Simulation summary

Compound & Symmetry & System & Theory & Remark & Workfunction [eV] \\
\hline
HfSnS2SeTe & - & sheet & HSE03 & doubtful & 5.29 \\
PdAu & R-3m, rhombohedral & (11-20) slab, 5.7-Å-thick slab & PBE & - & 5.14 \\
Heusler LuAu2In & - & (110) slab, 9.8-Å-thick slab & PBEsol & - & 3.95 \\
TaS2 & - & sheet & PBEsol & - & 5.16 \\
Ti4S2Te5Se & - & sheet & PBEsol & doubtful & 4.83 \\
PtNiTe2 & R3m, rhombohedral & (11-20) slab, 5.8-Å-thick slab & PBEsol & - & 4.80 \\
Si2CGe & P3m1, trigonal & (11-20) slab, 5.1-Å-thick slab & LDA & - & 5.16 \\
PdAl2 & Fm-3m, cubic & (311) slab, 3.6-Å-thick slab & r2SCAN & - & 4.23 \\
LaIn3 & - & (111) film, thickness ~8 Å, Cd replacing the outermost In atoms & rev-vdW-DF2 & - & 3.29 \\
NiTe & - & (10-10) film, thickness ~10 Å, S replacing the outermost Te atoms & SCAN & - & 5.41 \\
HfTi3N4 & C2/m, monoclinic & (010) slab, 6.1-Å-thick slab & PBEsol & - & 3.30 \\
MnFePtCo & P4mm, tetragonal & (110) slab, 8.0-Å-thick slab & PBEsol & - & 4.90 \\